Calculated properties

Formula; Symmetry; Case; Functional; Remark; Result
the aqueous conversion of [Zr(C2H3O2)2(H2O)4]²⁺ (dodecahedral, singlet, ligand bound by 4 carboxyl O) to [Zr(C2H3O2)2(H2O)6]²⁺ (dodecahedral, singlet, ligand bound by 2 carboxyl O); -; "balanced by liquid water; ligand, in any protonation state: acetate"; r2SCAN-D4/SMD//B3LYP-D4 with no outer waters; not checked against measurements; standard Gibbs energy change at 25 °C 18.2 kJ/mol
Al2O3 on GaN(0001); -; "O atom (bonded to 3 Al at 1.79 to 1.85 Å; 2.5 Å from the defect's centre; 1.0 Å into the amorphous Al2O3 from the interface at the N face (000-1) of GaN) at an N vacancy (charge +3; 0.9 Å into the GaN from the interface at the N face (000-1) of GaN) in a stack"; DFT-HSE06; "one small model of the interface; the glass has partly ordered"; intrinsic-atomic-orbital (IAO) charge of O (ground state) -0.88 e
pristine CuO(111) surface; -; reaction Cu* + 2 Hacnac(g) → Cu vacancy holding 2 H + Cu(acnac)2(g) (acnac = 4-iminopent-2-en-2-olate) at a top Cu atom (originally bonded to 3 O), 1.39 nm² supercell; r2SCAN+rVV10; "this method missed its lab check on which materials etch; another spin state is close in energy; r2SCAN+rVV10 distorts this crystal's cell"; overall reaction energy per atom removed -0.78 eV
transition state for the protolysis reaction PtCl₂(CO)₂ + (CH₃)₂NNH₂ → Pt(CH₃N(CH₃)NH)Cl(CO)₂ + HCl in the gas phase; -; singlet pathway; ωB97X-D3(BJ); -; "magnitude of the imaginary frequency 109 cm-1; total Hirshfeld charge on the first reactant's atoms -0.07 e"
GeSe₂ with an amorphous structure; -; one CH4 molecule, at one cell's bottleneck, in a ring of 10 Ge and 10 Se atoms, centred 2.56 Å from the nearest atom of the undisturbed glass, closest contact H to Se 2.61 Å; r2SCAN on r2SCAN+rVV10 geometries; "not checked against measurements; a learned potential made the glass"; "barrier to permeation (highest point of the easiest path through the glass, relative to the free gas) 0.79 eV; barrier to diffusion (highest point of the easiest path through the glass, relative to the lowest site) 0.75 eV"
the reaction SiH(CH3)3* → Si(CH3)3* + H* on Mo(110) precovered with 10.7 O per nm²; -; 1.12 nm² cell; rev-vdW-DF2; "this method missed its lab check on clean surfaces' barriers; the layer has a lower arrangement that the search missed; the barrier may be too high, as the path starts above the reactants' lowest state; the saddle has no imaginary mode on a rigid slab"; activation barrier from the adsorbed reactant 0.91 eV
amorphous InGaZnO_x (In/Ga/Zn molar ratio 2/1/3); -; "Zn atom (bonded to 4 O; 2.44 Å from the defect) at interstitial H (charge -1; as H on metal; nearest metals In at 1.8 Å, Zn at 2.4 Å, Zn at 2.5 Å, In at 2.8 Å and Zn at 3.0 Å)"; LAK on r2SCAN geometries; "such values missed their lab check; a learned potential made the glass; usually not the lowest form at this charge"; quadrupole coupling C_Q of ⁶⁷Zn 27.0 MHz
amorphous gallium zinc oxide with an atomic Ga:Zn ratio of 1:1; -; "O atom (bonded to 2 Ga and 1 Zn; 3.10 Å from the defect) at an O vacancy (charge 0; the missing O was bonded to 2 Ga and 1 Zn; nearest metals Ga at 1.7 Å, Zn at 1.9 Å, Ga at 2.9 Å, Ga at 3.0 Å and Ga at 3.6 Å)"; DFT-r2SCAN; "not checked against measurements; a learned potential made the glass; includes a lasting rearrangement of the glass; with the core hole its sign may differ"; "initial-state O 1s binding-energy shift (relative to its element's mean in the defect-free film) -0.29 eV; initial-state O 1s binding-energy shift (relative to the same atom without the defect) -0.40 eV"
HfZrO₄; Pc; Hf-site Cr, polar orthorhombic phase, Hf and Zr in alternate (001) planes, charge 0, spin 1, about C1 symmetry, nucleus: Hf with 7 O at 2.03 to 2.40 Å, 3.48 Å from the atom with the most spin; PBEsol on HSE06 geometries; -; net spin on the atom (in its Voronoi cell) 0.001 electrons
dried amorphous SiO2, with strained, exposed Si and 1.4 free OH per nm²; -; "C atom (bonded to 3 H and N; one of 6 alike) of intact adsorbed ZrCp(NMe2)3, coverage 0.69 per nm²"; PBEsol ΔSCF on r2SCAN+rVV10 geometries; "not checked against measurements; one small patch, and a learned potential made the glass; the surface is metastable, as it has a lower form; partly dissociated, with a bond stretched by over 18%; at best metastable, as a reacted form is lower"; core-level C 1s binding-energy shift (relative to C bonded to 3 H and N in gaseous ZrCp(NMe2)3) 0.83 eV
gaseous Nb(OEt)4; -; name: tetraethoxoniobium; binary-encounter-Bethe (BEB) theory on G0W0 levels//ωB97X-D3(BJ); not checked against measurements; "total electron-impact ionization cross section at 8 eV 0.273 Å²; total electron-impact ionization cross section at 10 eV 0.553 Å²; total electron-impact ionization cross section at 12 eV 1.82 Å²; total electron-impact ionization cross section at 15 eV 5.12 Å²; total electron-impact ionization cross section at 20 eV 12.9 Å²; total electron-impact ionization cross section at 30 eV 24.4 Å²"
clean wurtzite ZnO(101̄0); -; ordered monolayer of the amine C8H19N (R-NH2 → RNH2*, R = octyl), 2.98 molecules/nm², 1 per cell; r2SCAN+rVV10 on rev-vdW-DF2 geometries; "this kind of calculation missed its lab check; such changes were mostly too negative"; change in work function on coating (the step in the vacuum level, with no band bending) -2.06 eV